Computed values

RPBE//r2SCAN+rVV10 run on clean 2×1-reconstructed Si(001) surface containing rebonded SB steps, reaction SiHCl3(g) → SiCl3* + H* (dissociative adsorption) at two neighbouring rebonded atoms at a step's foot (bare Si and bare Si), 4.73 nm² surface cell (remark: not checked against measurements; the steps were kept buckled, though a level form with spins is lower in some methods) finished: adsorption energy before reaction, E(adsorbed) − E(separated) = 0.22 eV
r2SCAN+rVV10 run on β-Si3N4(0001) bearing 6.0 NH2 groups and 6.0 NH groups per nm², reaction N-GaEt2* + NH3 → N-GaEt(NH2)* + C2H6 (co-reactant's ligand exchange; following N-H* + GaEt3 → N-GaEt2* + C2H6; the grafted Ga is bonded to one N and one NH2 of the surface), 1.50 nm² surface cell (remark: not checked against measurements) finished: adsorption energy before reaction, E(adsorbed) − E(separated) = -0.44 eV, reaction energy after desorption of the gaseous product, relative to the separated reactants = -0.70 eV, energy of reaction from isolated reactants to isolated products, at the best site identified = -0.82 eV, E(adsorbed products) − E(separated reactants), before desorption = -0.92 eV, desorption energy of the volatile product = 0.22 eV